## Ge(GeH3)(SiH3)(OH)-SiH3 + HO2⁻ reaction in aqueous solution (Ge–Si bond oxidation, SiGe cluster model), 3 more waters included explicitly, 1 mol dm⁻³ etchant, oxidation proceeds stepwise
ωB97M-V/SMD//B3LYP-D4 results
remark: this method missed its lab check
Gibbs energy of the reactant complex relative to the separated reactants (25 °C): 11.8 kJ/mol
Gibbs energy of the first transition state relative to the separated reactants (Si-O forms, 25 °C): 25.4 kJ/mol
Gibbs energy of the first intermediate relative to the separated reactants (with the bond whole, 25 °C): 6.4 kJ/mol
Gibbs energy of the second transition state relative to the separated reactants (Ge-Si breaks, 25 °C): 27.0 kJ/mol
Gibbs energy of the second intermediate relative to the separated reactants (with the bond broken and nothing in its place, 25 °C): -13.7 kJ/mol
Gibbs energy of the third transition state relative to the separated reactants (Ge-O forms and O-O breaks, 25 °C): 31.5 kJ/mol

## the aqueous cleavage of the Si-N bond of Si(NH2)2F-NHSiH3 (a cluster model of silicon nitride) by acid hydrolysis with H3O⁺, 2 further explicit waters, etchant at 1 mol/L, associative path
PBE0-D3(BJ)/SMD//B3LYP-D4 results
remark: this method missed its lab check
Gibbs energy of the reactant complex relative to the separated reactants (25 °C): -18.6 kJ/mol
Gibbs energy of the first transition state relative to the separated reactants (Si-O forms, 25 °C): -4.8 kJ/mol
Gibbs energy of the first intermediate relative to the separated reactants (adduct, 25 °C): -24.0 kJ/mol
Gibbs energy of the second transition state relative to the separated reactants (3 H transfers, 25 °C): -19.6 kJ/mol
Gibbs energy of the second intermediate relative to the separated reactants (adduct, 25 °C): -81.4 kJ/mol
Gibbs energy of the third transition state relative to the separated reactants (Si-O forms, 25 °C): -53.1 kJ/mol

## Si etch reaction in which HF(aq) and H3O⁺(aq) cleave the Si-Si bond of the model cluster SiH2(SiH3)-SiH3, explicit solvation by 3 extra waters, 1 molar etchant in preassociated form, direct channel, not via an adduct
DLPNO-CCSD(T)/CBS//B3LYP-D4 plus ωB97M-V/SMD solvation results
remark: this method missed its lab check
Gibbs energy of the reactant complex relative to the separated reactants (25 °C): 36.7 kJ/mol
Gibbs energy of the transition state relative to the separated reactants (Si-F forms, Si-Si breaks and 3 H transfers, 25 °C): 150.9 kJ/mol
Gibbs energy of the product complex relative to the separated reactants (25 °C): -42.1 kJ/mol

## Sn(OH)3-OSi(OH)3 + OH⁻ reaction in water (Sn–O bond breaking, Sn silicate cluster model), 3 additional explicit water molecules, 1 M etchant, hydrolysis
PBE0-D3(BJ)/SMD//B3LYP-D4 results
remark: this method missed its lab check; includes the metal's uptake of water; the metal may hold too few waters; forms with a further bridge, which can be much lower, were left out
Gibbs energy of the reactant complex relative to the separated reactants (25 °C): -89.1 kJ/mol
Gibbs energy of the product complex relative to the separated reactants (25 °C): -77.9 kJ/mol

## HCl-mediated Ge–O bond scission in the GeO2 model cluster Ge(OGeH3)(OH)2-OGeH3 in water, explicit solvation by 3 extra waters, 1 molar etchant in preassociated form, associative channel
r2SCAN-D4/SMD//B3LYP-D4 results
remark: this method missed its lab check
Gibbs energy of the reactant complex relative to the separated reactants (25 °C): 3.9 kJ/mol
Gibbs energy of the first transition state relative to the separated reactants (Ge-Cl forms and H transfer, 25 °C): 11.8 kJ/mol
Gibbs energy of the intermediate relative to the separated reactants (adduct, 25 °C): 13.0 kJ/mol
Gibbs energy of the second transition state relative to the separated reactants (Ge-O breaks, 25 °C): 26.8 kJ/mol
Gibbs energy of the product complex relative to the separated reactants (25 °C): 14.2 kJ/mol

## aqueous cleavage of the Si-O bond of Si(OH)3-OH by water (helped by H3PO4), with 3 extra explicit water molecules and 1 M etchant, via an associative route
PBE0-D3(BJ)/SMD//B3LYP-D4 results
remark: this method missed its lab check
Gibbs energy of the reactant complex relative to the separated reactants (25 °C): 16.3 kJ/mol
Gibbs energy of the first intermediate relative to the separated reactants (adduct, 25 °C): 75.7 kJ/mol
Gibbs energy of the second intermediate relative to the separated reactants (adduct, 25 °C): 65.9 kJ/mol
Gibbs energy of the product complex relative to the separated reactants (25 °C): 12.0 kJ/mol

## Si–O bond cleavage in Si(OH)3-OTi(OH)3 (titanium silicate cluster model) by HF with H3O⁺ in aqueous solution, explicit solvation by 3 extra waters, 1 molar etchant in preassociated form, associative channel
PBE0-D3(BJ)/SMD//B3LYP-D4 results
remark: this method missed its lab check; includes the metal's uptake of water; the metal may hold too few waters; forms with a further bridge, which can be much lower, were left out
Gibbs energy of the reactant complex relative to the separated reactants (25 °C): -0.2 kJ/mol
Gibbs energy of the first transition state relative to the separated reactants (Si-F forms, 25 °C): 41.6 kJ/mol
Gibbs energy of the first intermediate relative to the separated reactants (adduct, 25 °C): 13.9 kJ/mol
Gibbs energy of the second transition state relative to the separated reactants (H transfer, 25 °C): 15.3 kJ/mol
Gibbs energy of the second intermediate relative to the separated reactants (adduct, 25 °C): 8.2 kJ/mol
Gibbs energy of the third transition state relative to the separated reactants (H transfer, 25 °C): 37.6 kJ/mol

## aqueous cleavage of the Si-O bond of Si(OH)3-OSiH3 (a cluster model of SiO2) by water (helped by NH4⁺), with 3 extra explicit water molecules and 1 M etchant, via an associative route
LC-ωPBE-D3(BJ)/SMD//B3LYP-D4 results
remark: this method missed its lab check
Gibbs energy of the reactant complex relative to the separated reactants (25 °C): 21.7 kJ/mol
Gibbs energy of the first intermediate relative to the separated reactants (adduct, 25 °C): 84.4 kJ/mol
Gibbs energy of the second intermediate relative to the separated reactants (adduct, 25 °C): 83.0 kJ/mol
Gibbs energy of the product complex relative to the separated reactants (25 °C): 38.3 kJ/mol

## aqueous-phase scission of the germanium–silicon bond in GeH(OH)2-SiH3 (a molecular model for SiGe) by the OH⁻ ion, with 3 extra explicit water molecules and 1 M etchant, via an associative route
r2SCAN-D4/SMD//B3LYP-D4 results
remark: this method missed its lab check
Gibbs energy of the reactant complex relative to the separated reactants (25 °C): 6.2 kJ/mol
Gibbs energy of the first transition state relative to the separated reactants (Ge-O forms and H transfer, 25 °C): 21.3 kJ/mol
Gibbs energy of the first intermediate relative to the separated reactants (adduct, 25 °C): 18.8 kJ/mol
Gibbs energy of the second transition state relative to the separated reactants (Ge-Si breaks, 25 °C): 78.9 kJ/mol
Gibbs energy of the second intermediate relative to the separated reactants (with the bond broken and a new group on the center, 25 °C): 64.8 kJ/mol
Gibbs energy of the third transition state relative to the separated reactants (H transfer, 25 °C): 63.9 kJ/mol

## SiF3–CH3 + H3O⁺(aq) (Si–C acid hydrolysis, low-k OSG cluster model), with 4 extra explicit water molecules and 1 M etchant, via an associative route
DLPNO-CCSD(T)/CBS//B3LYP-D4 plus ωB97M-V/SMD solvation results
remark: this method missed its lab check; probably too high, as the hydronium must stay beside the bond
Gibbs energy of the reactant complex relative to the separated reactants (25 °C): 32.5 kJ/mol
Gibbs energy of the first transition state relative to the separated reactants (Si-O forms and H transfer, 25 °C): 89.3 kJ/mol
Gibbs energy of the intermediate relative to the separated reactants (adduct, 25 °C): 79.5 kJ/mol
Gibbs energy of the second transition state relative to the separated reactants (Si-O forms, Si-C breaks and H transfer, 25 °C): 183.4 kJ/mol
Gibbs energy of the product complex relative to the separated reactants (25 °C): -39.4 kJ/mol

## Ge–H oxidation reaction of GeH(GeH3)2-H (a model cluster for germanium) with the HO2⁻ ion in aqueous solution, oxidation in a single elementary step, 1 molar etchant, 3 more waters included explicitly
ωB97M-V/SMD//B3LYP-D4 results
remark: this method missed its lab check
Gibbs energy of the reactant complex relative to the separated reactants (25 °C): 18.3 kJ/mol
Gibbs energy of the product complex relative to the separated reactants (25 °C): -331.3 kJ/mol

## water-induced Si–H scission in SiH3-H under aqueous conditions, extra explicit H2O: 3, medium: pure water, mechanism: direct with no adduct
LC-ωPBE-D3(BJ)/SMD//B3LYP-D4 results
remark: this method missed its lab check
Gibbs energy of the reactant complex relative to the separated reactants (25 °C): 16.5 kJ/mol
Gibbs energy of the transition state relative to the separated reactants (Si-O forms, Si-H breaks and 4 H transfers, 25 °C): 126.4 kJ/mol
Gibbs energy of the product complex relative to the separated reactants (25 °C): -37.9 kJ/mol

## aqueous reaction Si(NH2)3-NHSiH3 + HF + H3O⁺ (Si–N cleavage, silicon nitride cluster model), explicit solvation by 3 extra waters, 1 molar etchant in preassociated form, associative channel
ωB97M-V/SMD//B3LYP-D4 results
remark: this method missed its lab check
Gibbs energy of the reactant complex relative to the separated reactants (25 °C): -36.1 kJ/mol
Gibbs energy of the first transition state relative to the separated reactants (Si-F forms, 25 °C): -27.4 kJ/mol
Gibbs energy of the first intermediate relative to the separated reactants (adduct, 25 °C): -113.7 kJ/mol
Gibbs energy of the second transition state relative to the separated reactants (Si-O forms, 25 °C): -83.0 kJ/mol
Gibbs energy of the second intermediate relative to the separated reactants (adduct, 25 °C): -90.7 kJ/mol
Gibbs energy of the third transition state relative to the separated reactants (2 H transfers, 25 °C): -83.5 kJ/mol

## the aqueous cleavage of the Sn-O bond of Sn(OH)3-OSn(OH)3 (a cluster model of SnO2) by two HF, 3 further explicit waters, etchant at 1 mol/L, its parts already together, a path on which the metal first binds the new group
LC-ωPBE-D3(BJ)/SMD//B3LYP-D4 results
remark: this method missed its lab check; includes the metal's uptake of water; the metal may hold too few waters; forms with a further bridge, which can be much lower, were left out
Gibbs energy of the reactant complex relative to the separated reactants (25 °C): -76.6 kJ/mol
Gibbs energy of the first transition state relative to the separated reactants (Sn-F forms and H transfer, 25 °C): -67.5 kJ/mol
Gibbs energy of the first intermediate relative to the separated reactants (with the bond whole and a new group other than water on the metal, 25 °C): -131.0 kJ/mol
Gibbs energy of the second transition state relative to the separated reactants (Sn-F forms and H transfer, 25 °C): -86.9 kJ/mol
Gibbs energy of the second intermediate relative to the separated reactants (with the bond whole and a new group other than water on the metal, 25 °C): -155.9 kJ/mol
Gibbs energy of the third transition state relative to the separated reactants (Sn-O breaks, 25 °C): -86.8 kJ/mol

## aqueous Si–N cleavage of the Si(OH)3-N(SiH3)2 cluster model of SiN_x with water as the reactant and H3PO4 as the promoter, with 3 extra explicit water molecules and 1 M etchant, via an associative route
PBE0-D3(BJ)/SMD//B3LYP-D4 results
remark: this method missed its lab check
Gibbs energy of the reactant complex relative to the separated reactants (25 °C): 8.6 kJ/mol
Gibbs energy of the first transition state relative to the separated reactants (Si-O forms, 25 °C): 76.6 kJ/mol
Gibbs energy of the first intermediate relative to the separated reactants (adduct, 25 °C): 52.1 kJ/mol
Gibbs energy of the second intermediate relative to the separated reactants (adduct, 25 °C): 45.2 kJ/mol
Gibbs energy of the product complex relative to the separated reactants (25 °C): -9.4 kJ/mol

## aqueous Si–O hydrolysis (cluster: Si(OH)3-OSi(OH)3, model for: SiO2, reagent: H2O, assisting species: NH3), with 3 extra explicit water molecules and 1 M etchant, via an associative route
ωB97M-V/SMD//B3LYP-D4 results
remark: this method missed its lab check
Gibbs energy of the reactant complex relative to the separated reactants (25 °C): 1.9 kJ/mol
Gibbs energy of the first transition state relative to the separated reactants (Si-O forms and H transfer, 25 °C): 48.8 kJ/mol
Gibbs energy of the intermediate relative to the separated reactants (adduct, 25 °C): 37.2 kJ/mol
Gibbs energy of the second transition state relative to the separated reactants (Si-O breaks, 25 °C): 53.9 kJ/mol
Gibbs energy of the product complex relative to the separated reactants (25 °C): 17.7 kJ/mol

## aqueous-phase silicon–oxygen bond scission by OH⁻ in silicon oxynitride modeled as the Si(NH2)3-OSiH3 cluster, with 3 extra explicit water molecules and 1 M etchant, via an associative route
ωB97M-V/C-PCM//B3LYP-D4 results
remark: this method missed its lab check
Gibbs energy of the reactant complex relative to the separated reactants (25 °C): 40.7 kJ/mol
Gibbs energy of the first transition state relative to the separated reactants (Si-O forms and H transfer, 25 °C): 71.9 kJ/mol
Gibbs energy of the intermediate relative to the separated reactants (adduct, 25 °C): 22.3 kJ/mol
Gibbs energy of the second transition state relative to the separated reactants (Si-O breaks, 25 °C): 49.3 kJ/mol
Gibbs energy of the product complex relative to the separated reactants (25 °C): 2.4 kJ/mol

## the aqueous cleavage of the Si-N bond of Si(NHSiH3)3-NH2 (a cluster model of silicon nitride) by HF with H3PO4, 3 further explicit waters, etchant at 1 mol/L, its parts already together, associative path
PBE0-D3(BJ)/SMD//B3LYP-D4 results
remark: this method missed its lab check
Gibbs energy of the reactant complex relative to the separated reactants (25 °C): -18.7 kJ/mol
Gibbs energy of the first transition state relative to the separated reactants (Si-O forms, 25 °C): 10.8 kJ/mol
Gibbs energy of the first intermediate relative to the separated reactants (adduct, 25 °C): -12.5 kJ/mol
Gibbs energy of the second transition state relative to the separated reactants (H transfer, 25 °C): -9.3 kJ/mol
Gibbs energy of the second intermediate relative to the separated reactants (adduct, 25 °C): -30.1 kJ/mol
Gibbs energy of the third transition state relative to the separated reactants (Si-F forms and 2 H transfers, 25 °C): 13.7 kJ/mol

## the aqueous cleavage of the Ge-Ge bond of GeH(GeH3)(OH)-GeH3 (a cluster model of germanium) by F⁻, 3 further explicit waters, etchant at 1 mol/L, direct path with no adduct
r2SCAN-D4/SMD//B3LYP-D4 results
remark: this method missed its lab check
Gibbs energy of the reactant complex relative to the separated reactants (25 °C): 23.5 kJ/mol
Gibbs energy of the first transition state relative to the separated reactants (Ge-F forms and Ge-Ge breaks, 25 °C): 112.9 kJ/mol
Gibbs energy of the intermediate relative to the separated reactants (with the bond broken and a new group on the center, 25 °C): 104.3 kJ/mol
Gibbs energy of the second transition state relative to the separated reactants (H transfer, 25 °C): 109.9 kJ/mol
Gibbs energy of the product complex relative to the separated reactants (25 °C): 45.8 kJ/mol

## splitting of the silicon–hydrogen bond of Si(GeH3)3–H (a cluster mimicking SiGe) by the OH⁻ anion in water, with 3 extra explicit water molecules and 1 M etchant, via an associative route
ωB97M-V/SMD//B3LYP-D4 results
remark: this method missed its lab check
Gibbs energy of the reactant complex relative to the separated reactants (25 °C): 31.3 kJ/mol
Gibbs energy of the first transition state relative to the separated reactants (Si-O forms, 25 °C): 54.9 kJ/mol
Gibbs energy of the first intermediate relative to the separated reactants (adduct, 25 °C): 27.2 kJ/mol
Gibbs energy of the second transition state relative to the separated reactants (Si-H breaks, 25 °C): 78.4 kJ/mol
Gibbs energy of the second intermediate relative to the separated reactants (with the bond broken and a new group on the center, 25 °C): 63.8 kJ/mol
Gibbs energy of the product complex relative to the separated reactants (25 °C): -57.2 kJ/mol

## Si–Si bond rupture on H₂O attack in aqueous medium (silicon represented by the cluster Si(OH)3–SiH3), no further explicit waters, etchant at 1 mol/L, direct path with no adduct
ωB97M-V/C-PCM//B3LYP-D4 results
remark: this method missed its lab check
Gibbs energy of the reactant complex relative to the separated reactants (25 °C): 6.3 kJ/mol
Gibbs energy of the transition state relative to the separated reactants (Si-O forms, Si-Si breaks and H transfer, 25 °C): 150.4 kJ/mol
Gibbs energy of the product complex relative to the separated reactants (25 °C): -104.5 kJ/mol

## the aqueous oxidation of the Si-Ge bond of Si(OSiH3)2(GeH3)-GeH3 (a cluster model of SiGe under its native oxide) by peracetic acid, 3 further explicit waters, etchant at 1 mol/L, multistep oxidation
ωB97M-V/C-PCM//B3LYP-D4 results
remark: this method missed its lab check
Gibbs energy of the reactant complex relative to the separated reactants (25 °C): 34.2 kJ/mol
Gibbs energy of the intermediate relative to the separated reactants (adduct, 25 °C): 83.5 kJ/mol
Gibbs energy of the second transition state relative to the separated reactants (Ge-O forms, Si-Ge breaks, O-O breaks and 2 H transfers, 25 °C): 95.6 kJ/mol
Gibbs energy of the product complex relative to the separated reactants (25 °C): -440.8 kJ/mol

## oxidation of the Ge–H bond in the SiGe cluster model Ge(GeH3)2(SiH3)–H by H2O2 in aqueous solution, oxidation in a single elementary step, 1 molar etchant, 3 more waters included explicitly
PBE0-D3(BJ)/SMD//B3LYP-D4 results
remark: this method missed its lab check
Gibbs energy of the reactant complex relative to the separated reactants (25 °C): 25.2 kJ/mol
Gibbs energy of the transition state relative to the separated reactants (Ge-O forms, H-O forms, Ge-H breaks, O-O breaks and 4 H transfers, 25 °C): 120.6 kJ/mol
Gibbs energy of the product complex relative to the separated reactants (25 °C): -330.1 kJ/mol

## aqueous cleavage of the Si-C bond of Si(OH)3-CH2Cl (a cluster model of a low-k film, as made or after a plasma) by OH⁻, with 3 extra explicit water molecules and 1 M etchant, via an associative route
ωB97M-V/SMD//B3LYP-D4 results
remark: this method missed its lab check
Gibbs energy of the reactant complex relative to the separated reactants (25 °C): -13.0 kJ/mol
Gibbs energy of the first transition state relative to the separated reactants (Si-O forms and H transfer, 25 °C): 41.9 kJ/mol
Gibbs energy of the intermediate relative to the separated reactants (adduct, 25 °C): 11.5 kJ/mol
Gibbs energy of the second transition state relative to the separated reactants (Si-C breaks and H transfer, 25 °C): 79.2 kJ/mol
Gibbs energy of the product complex relative to the separated reactants (25 °C): -109.4 kJ/mol